magnesium sulfate (MgSO4) (I41/amd), (110) surface plane, 11.6 Å thin film by HSE06 => CBM depth below vacuum 2.1 eV
(100)-oriented Y3Ni2Si2 surface (Immm), 4.0 Å thin film by r²SCAN+rVV10 => near-Fermi-level density of states (DOS, window half-width ≈ 0.2 eV) 0.996 states/eV per atom
Ti8C3P2N3 (P-3m1) by GGA-PBEsol => near-Fermi-level density of states (DOS, window half-width ≈ 0.4 eV) 0.340 states/eV per atom
(010)-oriented Ga2Al3AsSb4 surface (Cm), 4.3 Å thin film by PET-OMat-S (machine-learned potential) => E_surf 0.4 J/m²